gallium(III) arsenide, Si_As-Se_As complex, charge-state-specific ground-state geometry
functional: HSE06
relaxation volume (charge 0): 2.3 Å³
slope of the formation energy with tensile biaxial strain in the (001) plane (charge 0, minimum over orientations): -13 meV/%
slope of the formation energy with tensile biaxial strain in the (001) plane (charge 0, maximum over orientations): -9 meV/%
slope of the formation energy with tensile strain under uniaxial stress along [110] (charge 0, minimum over orientations): -7 meV/%
slope of the formation energy with tensile strain under uniaxial stress along [110] (charge 0, maximum over orientations): -4 meV/%

monoclinic hafnium dioxide, Li_i-Ca_Hf complex, charge-state-specific ground-state geometry
functional: r²SCAN
remark: not checked against measurements
relaxation volume (charge -1, Fermi level at the valence band top): 10.1 Å³
relaxation volume (charge -1, Fermi level at the conduction band bottom): 9.3 Å³
slope of the formation energy with tensile biaxial strain in the (001) plane (charge -1, Fermi level at the valence band top): -174 meV/%
slope of the formation energy with tensile strain under uniaxial stress along [100] (charge -1, Fermi level at the valence band top): -122 meV/%

alpha-quartz silicon dioxide (P3_221), N_O-Al_Si complex, charge-state-specific ground-state geometry
functional: DD-r2SCAN
remark: the pair may not be bound; not checked against measurements
relaxation volume (charge -1, Fermi level at the valence band top): 12.6 Å³
relaxation volume (charge -1, Fermi level at the conduction band bottom): -8.1 Å³

alpha-Al2O3 (R-3c), C on Al's site next to Y on Al's site, in its lowest form at each charge
functional: DD-r2SCAN
remark: not checked against measurements
relaxation volume (charge +1, Fermi level at the valence band top): 14.9 Å³
relaxation volume (charge +1, Fermi level at the conduction band bottom): 23.0 Å³
slope of the formation energy with tensile biaxial strain in the (001) plane (charge +1, Fermi level at the valence band top): -246 meV/%
slope of the formation energy with tensile strain under uniaxial stress along [100] (charge +1, Fermi level at the valence band top, minimum over orientations): -125 meV/%
slope of the formation energy with tensile strain under uniaxial stress along [100] (charge +1, Fermi level at the valence band top, maximum over orientations): -48 meV/%

monoclinic zirconium oxide, Ta_Zr-Ga_Zr complex, charge-state-specific ground-state geometry
functional: r²SCAN
remark: not checked against measurements
relaxation volume (charge 0): -6.0 Å³
slope of the formation energy with tensile biaxial strain in the (001) plane (charge 0): 215 meV/%
slope of the formation energy with tensile strain under uniaxial stress along [100] (charge 0): 39 meV/%

4H-silicon carbide, Mg_Si-B_Si complex, charge-state-specific ground-state geometry
functional: HSE06
remark: not checked against measurements
relaxation volume (charge -2, Fermi level at the valence band top): 1.4 Å³
relaxation volume (charge -2, Fermi level at the conduction band bottom): 0.7 Å³
slope of the formation energy with tensile biaxial strain in the (001) plane (charge -2, Fermi level at the valence band top): 35 meV/%
slope of the formation energy with tensile strain under uniaxial stress along [100] (charge -2, Fermi level at the valence band top, minimum over orientations): -1 meV/%
slope of the formation energy with tensile strain under uniaxial stress along [100] (charge -2, Fermi level at the valence band top, maximum over orientations): 22 meV/%

zinc(II) oxide, S_O-Na_Zn complex, charge-state-specific ground-state geometry
functional: DD-r2SCAN
remark: not checked against measurements
relaxation volume (charge +3, Fermi level at the valence band top): 26.4 Å³
relaxation volume (charge +3, Fermi level at the conduction band bottom): 33.8 Å³
slope of the formation energy with tensile biaxial strain in the (001) plane (charge +3, Fermi level at the valence band top): -206 meV/%
slope of the formation energy with tensile strain under uniaxial stress along [100] (charge +3, Fermi level at the valence band top, minimum over orientations): -67 meV/%
slope of the formation energy with tensile strain under uniaxial stress along [100] (charge +3, Fermi level at the valence band top, maximum over orientations): -35 meV/%

C-type yttrium(III) oxide, H_i-Ge_Y complex, charge-state-specific ground-state geometry
functional: DD-r2SCAN
remark: not checked against measurements
relaxation volume (charge +2, Fermi level at the valence band top): -7.3 Å³
relaxation volume (charge +2, Fermi level at the conduction band bottom): 2.1 Å³
slope of the formation energy with tensile biaxial strain in the (001) plane (charge +2, Fermi level at the valence band top, minimum over orientations): 33 meV/%
slope of the formation energy with tensile biaxial strain in the (001) plane (charge +2, Fermi level at the valence band top, maximum over orientations): 103 meV/%
slope of the formation energy with tensile strain under uniaxial stress along [110] (charge +2, Fermi level at the valence band top, minimum over orientations): -9 meV/%
slope of the formation energy with tensile strain under uniaxial stress along [110] (charge +2, Fermi level at the valence band top, maximum over orientations): 52 meV/%